Calculated properties

When B2NP in P3m1 (at 2 GPa) is calculated with rev-vdW-DF2 (remark: doubtful: the average over energy may be far from the value at the Fermi level itself, and can even change the other way), the near-Fermi-level density of states (DOS, window half-width ≈ 0.4 eV) is 0.234 states/eV per atom.
We ran DFT (PBEsol) on HfVO4 in P21 (+3% biaxial strain in the (010) plane, other dimensions held) and found that its near-Fermi-level density of states (DOS, window half-width ≈ 0.4 eV) is 0.392 states/eV per atom, its spin polarization near EF is 97.17 % and its maximum local spin moment is 0.993 Bohr magnetons.
When trigonal Sn₂Si₄C₃Ge₃ in #156 (biaxially strained by +2.4% in the (0001) plane) is calculated with rev-vdW-DF2, the near-Fermi-level density of states (DOS, window half-width ≈ 0.4 eV) is 0.171 states/eV per atom.
When α-Sr2VO4 in I4/mmm is calculated with DFT (r2SCAN), the near-Fermi-level density of states (DOS, window half-width ≈ 0.4 eV) is 0.267 states/eV per atom, the spin polarization near EF is 95.87 % and the maximum local spin moment is 0.998 Bohr magnetons.
When trigonal CoAgCu in #156 (biaxially strained by -4.5% in the (0001) plane) is calculated with DFT (r2SCAN), the near-Fermi-level density of states (DOS, window half-width ≈ 0.4 eV) is 0.486 states/eV per atom and the maximum local spin moment is 1.878 Bohr magnetons.
When tetragonal CrFeRh₂ in #139 is calculated with rVV10 (remark: doubtful), the near-Fermi-level density of states (DOS, window half-width ≈ 0.4 eV) is 1.085 states/eV per atom, the spin polarization near EF is -22.36 % and the maximum local spin moment is 2.382 Bohr magnetons.
When SiMoTa2O8 in P-4m2 is calculated with DFT (PBEsol) (remark: doubtful), the near-Fermi-level density of states (DOS, window half-width ≈ 0.4 eV) is 0.461 states/eV per atom and the spin polarization near EF is -2.54 %.
When tetragonal SrAsNO₂ in #123 is calculated with DFT (PBEsol), the near-Fermi-level density of states (DOS, window half-width ≈ 0.4 eV) is 0.242 states/eV per atom.